DFT results

[GGA-PBEsol] α-cristobalite SiO2(101) with 4.9 single silanols per nm², band of the bend of OH bonded to Si (mixed with the motion of the slab's own bonds; the lower in wavenumber of 2 such; one mode per cell) at the reacting site after the step O-HfCl3* + MeNH2 → O-HfCl2(NHMe)* + HCl (earlier: HfCl4 binds at O-H and loses Cl as HCl), 1.6 nm² cell (remark: not checked against measurements; another conformer than in r2SCAN+rVV10; the product may have lower forms; less sure, as it couples to atoms that were held; rough, from few k-points): IR intensity per cell summed over both in-plane directions = 5.0 km/mol